DFT results

We ran revPBE on a two-dimensional (2D) nanosheet of HAlO2 and found that its mean electron effective mass is 0.55 m_e.
We ran DFT (PBEsol) on Ba2CdHgS4 (#31) and found that its formation energy is -1.3 eV/atom.
When AuCu3Sn4 (#12) (-0.75% biaxial strain parallel to (001)) is calculated with DFT (PBEsol), the volume is 19 Å³/atom.
When ordered Zr0.5Hf0.5O2 (#115) (+2% biaxial strain parallel to (001)) is calculated with DFT (PBE), the computed smallest direct gap is 3.963 eV.
We ran DFT-LDA on ordered MoS0.5Se1.5 (#156) (-1% biaxial strain parallel to (0001)) and found that its volume is 19 Å³/atom.
We ran rSCAN on Li2MnF6 (#164) and found that its largest spin moment on one atom is 2.799 μB.
We ran r2SCAN meta-GGA on Tl2CO3 (#12) (+1.5% biaxial strain parallel to (010)) (remark: doubtful) and found that its mean electron effective mass is 0.53 m_e.
When CuNiF4 (#65) (ε = +3% along [100], all other strain components zero) is calculated with WC, the net magnetic moment is 0.3 μB/atom.